Simulation summary

Within DD-r²SCAN, interstitial Ta in diamond cubic Si (space group Fd-3m) (net spin 2 μB at charge +1 and 1 μB at charge 0) (remark: the spin is unsure; such values missed their lab check) is found to have an emission linewidth at 0 K for electron capture by the +1 charge state of 0.10 eV and an emission FWHM at 0 K for hole capture in charge state 0 of 0.10 eV.